{"compound": "KCrF3", "space_group": "I4/mcm", "system": "element: Cr", "method": "PBEsol+U+V (U and V by linear response)", "maximum local magnetic moment (PBEsol+U+V) [μ_B]": 3.09}